Computed values

* Cs4F2ICl in P4/mbm: PBEsol volume 35 Å³ per atom
* MnRu3 in P4/mmm, constrained to the MnNi3 lattice: r2SCAN density of states within about 0.4 eV of the Fermi level 0.807 states/eV per atom, largest spin moment on one atom 2.241 μB
* RbK2Mn2F7 in I4/mmm, +1.5% biaxial strain in the (001) plane: PBE (remark: not the ground state) strain normal to the (001) plane -1.199 %
* Al3NSb2 in P3m1, (0001)-plane biaxial strain: -2.4%: PBE mean in-plane stress, positive in tension -1.926 GPa